DFT results

formula  symmetry  case  functional  remark  ordinary weak-field Hall coefficient at 295 K (negative if electron-like) (averaged over directions) [×10⁻¹⁰ m³/C]
Ta4Pd3Te16  C2/m  r2SCAN structure, axes b < c < a  HSE06 + Boltzmann transport with a constant mean free path  the same calculation in r2SCAN missed its lab check; without dispersion, so weakly bound layers or chains may lie too far apart; the mean Hall coefficient's sign depends on the scattering that is assumed; may not be converged; so anisotropic that a polycrystal's value can lie far from the mean  10.1